First-principles data

Compound; System; Method; Remark; Energy of the transition state relative to the gas-phase reactant [eV]
reaction Rh(acac)(cod)* → Rh(cyclo[CH2CH2CHCHCH2CHCHCH])(acac)* + H* on Rh(211) precovered with 7.9 NH per nm²; 1.78 nm² cell, acac: acetylacetonate, cod: 1,5-cyclooctadiene; rev-vdW-DF2; "this method missed its lab check on clean surfaces' barriers; the surface itself rearranges; any barrier to entering the layer is left out"; 0.05